Simulation summary

Within HSEsol, Ir4Bi3SbSe4 in R3 (remark: doubtful: it includes the strain energy of another functional's geometry) is found to have an energy of mixing from IrBiSe and IrSbSe in the P213 structure of 4.363 meV/atom.